## orthorhombic calcium bismuth tantalate, N atom occupying an O lattice site (NO), site 8b at 0.09 0.45 0.15
DD-RSH-CAM results
transition level above valence band (+3/+2): 0.71 eV
transition level below conduction band (+3/+2): 4.29 eV